Computed values

formula & system & theory & min. Al-W interatomic distance, d$_{min}$ [Å] & Bader charge of the Al solute [e] & grain boundary expansion relative to the clean boundary, measured along the boundary normal [Å] \\
\hline
Al at the (114)[1$\bar{1}$0] Σ9 STGB of bcc W & substituting for W, 2.35 solute atoms per nm² & r2SCAN & 2.59 & 1.64 & -0.11 \\